Simulation summary

| Crystal | Space group | Functional | Result |
|---|---|---|---|
| La₄Sn₃ | I4̄3d, #220 | DFT-r2SCAN | shear modulus G 28 GPa; elastic modulus (E) 71 GPa |
| La₂Os₃Rh | P6₃/mmc, #194 | DFT (LDA) | shear modulus G 30 GPa; elastic modulus (E) 85 GPa |
| Rb₂CdO₂ | Pbcn, #60 | r2SCAN+rVV10 | shear modulus G 14 GPa; elastic modulus (E) 38 GPa |
| YHf₂Zr₁₀C₈O₈ | C2/m, #12 | DFT-r2SCAN | shear modulus G 98 GPa; elastic modulus (E) 238 GPa |
| Pt₄In | Cmmm, #65 | DFT-r2SCAN | shear modulus G 66 GPa; elastic modulus (E) 181 GPa |
| Fe₉Zn | Cmmm, #65 | DFT-r2SCAN | shear modulus G 63 GPa; elastic modulus (E) 167 GPa |
| Ca₉Sb₂Te₆ | P3̄1m, #162 | r2SCAN+rVV10 | shear modulus G 21 GPa; elastic modulus (E) 52 GPa |
| BeSi₄O₉ | Aem2, #39 | DFT-r2SCAN | shear modulus G 45 GPa; elastic modulus (E) 107 GPa |
| ZnFe2(SeO4)4 | P-1 | r2SCAN+U | shear modulus G 14 GPa; elastic modulus (E) 36 GPa |
| CuBe₃AlO₅ | R3m, #160 | DFT-r2SCAN | shear modulus G 125 GPa |
| MnHAsO4·H2O | P21 | r2SCAN+U+rVV10 | shear modulus G 21 GPa; elastic modulus (E) 54 GPa |
| NaBa₂La₅Zn₁₈Si₆ | P4/mmm, #123 | r2SCAN+rVV10 | shear modulus G 27 GPa; elastic modulus (E) 67 GPa |